First-principles data

Q: What does r2SCAN+rVV10 give for InCl3 adsorbed on Si(100)-(2×1), with one H on each dimer atom (coverage 0.85 per nm², reacted: 1 of its Cl on 1 Si, its In on 1 Si, inserted into a surface bond, and in the surface 1 Si-Si bond opened) (remark: not checked against measurements; counts from the monomer, though the vapour can be largely dimers; other products may be lower)?
A: The reaction energy for chemisorption from the gas, with reaction at the surface (negative = exothermic) is -0.96 eV.